First-principles data

Formula & Space group & Theory & Remark & Result & measured \\
\hline
Si2B11P (100) & Cm & r2SCAN & may be polar & surface energy 2.88 J m⁻² & - \\
In2RuO5 & Cc & r2SCAN & - & theoretical Eg 0.43 eV & - \\
ZrGe2N4 & P2_1/m & r2SCAN & - & E_form -0.65 eV atom⁻¹ & - \\
NaCr3Se5 & Cmcm & r2SCAN & - & total magnetic moment per atom 1.00 μB per atom & - \\
BaSrIn2Se5 & I4/mcm & r2SCAN & - & average volume per atom 31.2 Å³ per atom & - \\
GaAs & - & HSE06 & - & theoretical minimum direct band gap 1.36 eV & band gap 1.42 eV (sphalerite, 298 K) \\
Y2RuO7 & P-1 & r2SCAN+rVV10 & - & calculated density 4.56 g/cc; E_compound − E_competing phases 187 meV per atom; atomization energy per atom 5.77 eV atom⁻¹ & - \\
Co3NiSn2 & P4/mmm & r2SCAN & - & maximum on-site magnetic moment 1.62 μB; saturation magnetization 0.64 T; abs(P(EF)) 20 %; ferromagnetic stabilization energy relative to the lowest competing magnetic order 14 meV per magnetic atom & - \\
Mn2ZnSn (010) & Cmcm & r2SCAN+rVV10 & - & surface energy 1.00 J m⁻² & - \\
ordered Zr0.5Ti0.5Mn2 (12-32) & R3m & r2SCAN & - & surface energy 2.01 J m⁻² & - \\
VMn2Pd3 & Amm2 & r2SCAN & - & shear modulus G 69 GPa; Young's modulus (Y) 177 GPa & - \\
W2FeB2 & P4/mbm & r2SCAN & - & E_form -0.38 eV atom⁻¹ & - \\